Computed values

Crystal & Space group & Case & Method & Remark & Result \\
\hline
one Cs atom on substrate-free monolayer 1H-MoSe$_{2}$ with an isolated O_Se point defect in the top Se sublayer & - & - & r2SCAN+rVV10 & this method missed its lab check & adsorption energy at the most stable site, relative to the isolated atom (positive = bound) 2.51 eV; energy at the top of the pass-through barrier, relative to the atom far from the sheet 7.75 eV; relative energy of the deepest site (zero: Cs atom in its bulk) -1.74 eV; transition-state energy for passing through the sheet, relative to bulk Cs 8.53 eV; energy at the most stable site relative to an adatom on the pristine sheet -0.68 eV; E$_{TS}$ for penetration vs. adatom on the pristine sheet 9.58 eV \\
rearranged form of amorphous Al2O3 with F & - & recoil ejection of Al from the surface, kick along the outward normal to the Al atom, which has 3 Al-O and 1 Al-F bonds to the surface and lies 2.74 Å below the highest atom, 1.11 nm² cell at 0 K, one trajectory after a recoil of 20.64 eV & r2SCAN molecular dynamics & a learned potential made the glass & change in potential energy ΔU at t = 4.5 fs 1.58 eV; change in potential energy ΔU at t = 9.26 fs 4.11 eV; change in potential energy ΔU at t = 13.56 fs 6.45 eV; change in potential energy ΔU at t = 19.34 fs 9.49 eV; change in potential energy ΔU at t = 26.11 fs 12.01 eV; change in potential energy ΔU at t = 32.48 fs 13.10 eV \\
Pd_4 cluster adsorbed on a freestanding MoS$_{2}$ monolayer with a top-side S vacancy concentration of 1/16 & - & lowest-energy geometry found, no chemical reaction with the support & r2SCAN+rVV10 in VASP & this method missed its lab check; the flat form isn't level & E$_{bind}$ per atom, free-atom reference (positive = stable) 3.35 eV \\
bare α-quartz SiO2(0001), closed by siloxane bridges & - & intact adsorbed AlMe2(OiPr), coverage 0.70 per nm² & r2SCAN on r2SCAN+rVV10 geometries & - & adsorption-induced vacuum level shift ΔE$_{vac}$ (relative to the surface without adsorbate) -0.47 eV \\
amorphous Ga-Zn-O with Ga:Zn = 1:1 & - & Zn atom (bonded to 4 O at 1.92 to 2.13 Å), quenched sample no. 6, free of defects & r2SCAN meta-GGA & such values missed their lab check; a learned potential made the glass & electric quadrupole interaction constant C_Q(⁶⁷Zn) 31.7 MHz; electric field gradient asymmetry parameter 0.36 \\
amorphous In-Ga-O with In:Ga = 1:5 & - & O atom (bonded to 1 In and 3 Ga; 3.59 Å from the defect) at an O vacancy (charge +2; the missing O was bonded to 1 In and 2 Ga; nearest metals Ga at 2.5 Å, In at 2.7 Å, In at 3.4 Å, Ga at 3.6 Å and Ga at 3.7 Å) & LAK on r2SCAN geometries & such values missed their lab check; a learned potential made the glass; includes a lasting rearrangement of the glass & C_Q(¹⁷O) 3.16 MHz \\
TaN/o-Hf$_{0.5}$Zr$_{0.5}$O$_{2}$/TaN stack in short circuit ((001)-oriented Pca2_1 film, Ta-terminated (111) electrodes) & - & 8 cation planes thick, ordered alloy, rock-salt TaN strained to fit the film, abrupt single-domain model, polarization counted from cubic fluorite, with 1/2 H added for each outermost cation at its top interface, polarized away from the top interface, at the interface that the polarization points toward & r2SCAN+rVV10 & not checked against measurements & Hf(film)–Ta(electrode) contacts per unit interface area 15.1 per nm²; min. contact length (film Hf to electrode Ta) 2.91 angstrom; average contact length d$_{avg}$ from hafnium in the film to tantalum in the electrode 3.35 angstrom \\
gaseous Pt(CO)2(NCMe) & - & name: (acetonitrile)dicarbonylplatinum & binary-encounter-Bethe (BEB) theory on Hartree-Fock orbitals with an ωB97M-V threshold & not checked against measurements & ionization rate constant K$_{iz}$ for Maxwellian electrons at T$_{e}$ = 2 eV 3.7e-16 m³/s; ionization rate constant K$_{iz}$ for Maxwellian electrons at T$_{e}$ = 3 eV 2.9e-15 m³/s; ionization rate constant K$_{iz}$ for Maxwellian electrons at T$_{e}$ = 5 eV 1.9e-14 m³/s; ionization rate constant K$_{iz}$ for Maxwellian electrons at T$_{e}$ = 10 eV 1e-13 m³/s \\
zinc-blende GaAs & - & nearest-neighbor V$_{As}$–Be$_{Ga}$ pair, charge +1, spin 1/2, about Cs symmetry, nucleus: Ga with 4 As at 2.45 to 2.48 Å, 4.04 Å from the atom with the most spin, mean of 2 alike & DD-PBE0 on HSE06 geometries & this charge is never the stable one & Voronoi spin population of the atom 0.016 electrons \\
Ge(111):H with one H per top Ge & - & etch step I(g) → I (on the site's own Ge), with none of the surface's bonds parted (the first reaction of I• near the Ge-Ge back bond of (*Ge)3GeI), A = 1.25 nm² per surface cell & r2SCAN+rVV10 & without the halogen atom's spin-orbit coupling & zero-point correction to the adsorption energy before reaction 0.01 eV \\
amorphous In-Ga-Zn oxide (In:Ga:Zn = 3:2:1) & - & O atom (bonded to 1 In and 3 Zn; 2.49 Å from the defect) at interstitial H (charge +1; as a hydroxyl; nearest metals Zn at 2.4 Å, In at 2.5 Å, Zn at 2.5 Å, Ga at 2.6 Å and Zn at 2.7 Å) & r2SCAN meta-GGA & such values missed their lab check; a learned potential made the glass; the sign means little, as η is near 1 & C_Q(¹⁷O) -2.26 MHz; electric field gradient asymmetry parameter 0.95 \\
amorphous mixed oxide of indium, gallium and zinc in the atomic proportions 1:1:2 & - & In atom (bonded to 5 O; 3.59 Å from the defect) at an O vacancy (charge +2; the missing O was bonded to 1 In and 2 Ga; nearest metals Ga at 1.8 Å, In at 2.4 Å, Ga at 2.7 Å, Ga at 3.2 Å and In at 3.6 Å) & r2SCAN meta-GGA & such values missed their lab check, which had only other elements; a learned potential made the glass & ¹¹⁵In NQCC (C_Q) 157 MHz; electric field gradient asymmetry parameter 0.89 \\
silicon (100) surface in the 2×1 reconstruction with one iodine atom at each end of every dimer & - & etch step (*Si)2(*SiI)SiI + H2O(g) → (*Si)2(*SiI)Si(OH) + HI(g) (H2O replacing I), 1.18 nm² slab model & r2SCAN+rVV10 & includes the strain of a crowded layer & vibrational zero-point correction to ΔE‡ with respect to the pre-reaction adsorption complex 0.03 eV; zero-point energy correction to the TS energy with respect to the isolated reactants 0.06 eV; ZPE correction to the reactant adsorption energy 0.03 eV; zero-point energy correction to the reaction energy from separated reactants to separated products -0.08 eV \\
V$_{2}$N (vanadium nitride) & P$\bar{3}$1m & Pt dissolved, rich limits from the elemental reference phases or the onset of spontaneous vacancy formation, neglecting secondary compound phases & optB86b-vdW on r2SCAN geometries & the same calculation in r2SCAN missed its lab check & equilibrium activation energy Q for diffusion via V vacancies in the V-rich limit, measured from its lowest-energy site 4.98 eV; equilibrium E$_{a}$ for V-vacancy-assisted diffusion from the ground-state site, N-rich 3.33 eV \\
Y,P-codoped polar orthorhombic Hf$_{0.5}$Zr$_{0.5}$O$_{2}$ (Pca2₁) with 6.25% Y and 6.25% P on the cation sites & - & unstressed, disorder represented by a single Hf$_{14}$Zr$_{14}$Y$_{2}$P$_{2}$O$_{64}$ quasirandom cell & DFT (PBEsol) & not checked against measurements & lattice constant a 5.283 angstrom; unit-cell edge b 5.045 angstrom; c 5.084 angstrom \\
β-Si$_{3}$N$_{4}$(0001) functionalized with NH$_{2}$ at 6.0/nm² and NH at 6.0/nm² & - & band of the antisymmetric N-H stretch of NH2 bonded to Hf (the lower in wavenumber of 2 such; one mode per cell) at the reacting site before the step N-HfCl(NH2)2* + NH3 → N-Hf(NH2)3* + HCl (earlier: HfCl4 binds at N-H and loses Cl as HCl, then NH3 replaces the grafted group's Cl with NH2, releasing HCl (twice)), A$_{cell}$ = 1.5 nm² & rev-vdW-DF2 & - & avg. bond length (stretching bonds) 1.028 angstrom \\
diamond(111) fully terminated by H, one H per top-layer C atom & - & ordered monolayer of the alkyne C12H5F17 (C-H* + R-C≡CH → C-CH=CHR*, R = 1H,1H,2H,2H-perfluorodecyl), 3.04 molecules/nm², 1 per cell & rev-vdW-DF2 & this kind of calculation missed its lab check; such changes were mostly too negative & work function shift ΔΦ on coating (vacuum-level step, excluding band bending) 0.52 eV \\
HCl adsorbate on a clean IrO$_{2}$(110) substrate & - & coverage 0.83 per nm², reacted: split into Cl (on Ir) and H (on O), 1 Cl-H bond opened & RPBE & the same calculation in r2SCAN+rVV10 missed its lab check; the thin slab distorts & energy of reactive adsorption from the gas phase, negative for exothermic adsorption -2.09 eV \\
gaseous Cu(nacnac)(OH2) & - & name: aqua(N,N'-dimethyl-2,4-pentanediiminato)copper & G0W0@ωB97X-D3(BJ)//ωB97X-D3(BJ) & not checked against measurements & ionization energy of occupied level 1, counted from the highest, degenerate levels grouped 6.4 eV; ionization energy of occupied level 2, counted from the highest, degenerate levels grouped 6.5 eV; ionization energy of occupied level 3, counted from the highest, degenerate levels grouped 7.3 eV; ionization energy of occupied level 4, counted from the highest, degenerate levels grouped 7.5 eV; ionization energy of occupied level 5, counted from the highest, degenerate levels grouped 7.7 eV; ionization energy of occupied level 6, counted from the highest, degenerate levels grouped 8.0 eV \\
vapor-phase conversion of Ru(PF$_{3}$)$_{4}$ into RuHCl(PF$_{3}$)$_{4}$ via HCl oxidative addition & - & - & r2SCAN-D4//ωB97X-D3(BJ) & the same calculation in ωB97M-V missed its lab check on activation energies & ΔH‡ (298 K, singlet path, vs. separated reactants) -58.4 kJ/mol \\
aqueous cleavage of the Si-O bond of SiF-O at a corner of the prism Si6O9, on the edge between its two triangles, whose other corners bear H (a cluster model of SiO2) by HF with H3O⁺ & - & reactants plus 3 explicit H2O, preformed etchant complex conc. 1 M, associative mechanism & LC-ωPBE-D3(BJ)/SMD//B3LYP-D4 & this method missed its lab check & Gibbs energy change ΔG for forming the prereaction complex from the separated reactants at 25 °C 37.3 kJ/mol; relative Gibbs energy of TS1 (Si-F bond forming and H transfer, 25 °C, separated reactants taken as zero) 60.2 kJ/mol; ΔG(INT) vs. separated reactants (adduct, 25 °C) 48.4 kJ/mol; G(TS2) − G(separated reactants) for Si–O bond breaking with H transfer at 25 °C 69.2 kJ/mol; G(product complex) − G(separated reactants) at 25 °C 27.9 kJ/mol \\
MgO & Fm-3m & Ga on Mg's site next to interstitial H, in its lowest form at each charge & HSE06 hybrid DFT & not checked against measurements & E$_{f}$(strained) − E$_{f}$(unstrained) for q = -2 at E$_{F}$ = E$_{VBM}$, hydrostatic ΔV/V$_{0}$ = -1.5% 411 meV; E$_{f}$(strained) − E$_{f}$(unstrained) for q = -2 at E$_{F}$ = E$_{VBM}$, hydrostatic ΔV/V$_{0}$ = +1.5% -404 meV; ΔE$_{f}$ at -2% biaxial strain in the (001) plane, lowest-energy defect orientation, q = -2, E$_{F}$ = E$_{VBM}$ 590 meV; ΔE$_{f}$ at +2% biaxial strain in the (001) plane, lowest-energy defect orientation, q = -2, E$_{F}$ = E$_{VBM}$ -838 meV; formation enthalpy change of the defect in charge state -2 with uniaxial loading along [110] to -1% strain, preferred orientation, Fermi energy at the valence-band edge 102 meV; formation enthalpy change of the defect in charge state -2 with uniaxial loading along [110] to +1% strain, preferred orientation, Fermi energy at the valence-band edge -273 meV \\
amorphous HfO$_{2}$ bearing 6.7 fluorine atoms per square nanometer & - & F atom (bonded to Si, and to Hf of the surface; one of 3 alike) of intact adsorbed SiF4, surface coverage 0.84 nm⁻² & HSE06 ΔSCF on r2SCAN+rVV10 geometries & its lab check passed, but had no case like this; one small patch, and a learned potential made the glass; the surface is metastable, as it has a lower form; a bond of the surface opens & F 1s BE (vs. E$_{vac}$ of the adsorbate-free surface, one-point calibration to experiment) 691.80 eV \\
Ir(hfac)(CO)2 adsorbed on Ir(211) precovered with 2.2 Si per nm² & - & 1.82 nm² cell, hfac: hexafluoroacetylacetonate & r2SCAN+rVV10//rev-vdW-DF2 & the same calculation in rev-vdW-DF2 missed its lab check on clean surfaces; an adsorbed state may be short-lived; it binds differently on the clean surface & shift in adsorption energy vs. the clean surface (positive if weaker) 0.84 eV \\
the aqueous reaction Si(OH)(NH2)2(N(SiH3)2) + H2O2 → Si(OH)(NH2)2(OOH) + SiH3(NHSiH3) & - & undissociated molecules at 1 mol/L in pure water, no explicit solvent & r2SCAN-D4/SMD//B3LYP-D4 & checked against only a few measurements & Gibbs free energy of reaction at 25 °C -26.6 kJ/mol \\
an O vacancy with added N near the interface of amorphous Al2O3 on amorphous InGaZnO4 & - & 1.4 Å into the amorphous Al2O3 from interface 2 & HSE06 hybrid DFT & one site in one model; the passivant doesn't stay bonded at the defect; this method missed its lab check & isotropic part of the 14N hyperfine tensor at the atom with the largest spin, charge state +4 43.6 MHz \\
Si DB (O_3 back-bonds) with added H, SiO$_{2}$/Si(110) interface model 2 & - & z = 3.5 Å into amorphous SiO$_{2}$, with z = 0 at interface 1 & r2SCAN meta-GGA & one site in one model; a lower structure may be missing; the same calculation in HSE06 missed its lab check & binding energy E$_{b}$ referenced to an isolated H atom, positive for a bound state, with the defect charge unchanged at 0 4.11 eV; E$_{b}$ vs. free H atom (E$_{F}$ = E$_{V}$ of Si, positive if bound) 3.73 eV; H binding energy with respect to the isolated atom, Fermi energy at the centre of the Si band gap (positive if binding is favourable) 4.11 eV; dissociation energy to release a free H atom with the Fermi level at the CBM of Si (positive if bound) 4.11 eV \\
monoclinic ZrO$_{2}$ & - & nearest-neighbor N$_{O}$–Hf$_{Zr}$ pair, charge +2, at a 3-fold site of O, C1 symmetry, local vibrational mode: the only one, mainly a stretch of O-N & PBEsol at r2SCAN's lattice & its lab check passed, but had no case like this & mode frequency (harmonic) 1009 cm-1 \\
gas-phase ligand-exchange reaction In(CH$_{3}$)$_{3}$ + SiF$_{4}$ → In(CH$_{3}$)$_{2}$F + SiF$_{3}$CH$_{3}$ & - & - & PW6B95-D3(BJ)//ωB97X-D3(BJ) & not checked against measurements & ΔH$_{r}$(T = 298 K) 6.0 kJ/mol \\
Au & Fm-3m & C trapped at a vacancy, C next to 5 Au, including the vacancy's formation, C taken from CH4 with release of H2 & r2SCAN meta-GGA & not checked against measurements & dissolution energy neglecting zero-point vibrations 5.89 eV; zero-point-corrected energy of solution ΔE$_{sol}$ 5.31 eV \\
gallium-doped ZrO$_{2}$ in the polar Pca2_1 phase, Ga on 6.25% of cation sites with compensating V_O on 1.56% of O sites & - & epitaxially strained to the (001) plane of the polar phase at -1% biaxial strain, in its own lowest-energy orientation, single Zr$_{30}$Ga$_{2}$O$_{63}$ SQS & DFT (PBEsol) & not checked against measurements & pseudocubic lattice parameter, shortest axis 4.991 angstrom; middle pseudocubic lattice parameter 5.100 angstrom; longest pseudocubic lattice constant 5.195 angstrom \\
wurtzite ZnO containing 8.33 at.% beryllium relative to total cations & - & (0001) film, equibiaxial strain -1%, one SQS realization (Zn$_{44}$Be$_{4}$O$_{48}$), lowest unconstrained path found for polarization switching in 48 f.u. & r2SCAN+rVV10 & - & saddle-point volume per cation site 22.64 Å³; axial ratio c/a of the saddle-point configuration 1.678; theoretical band-gap energy (at the transition state) 1.42 eV \\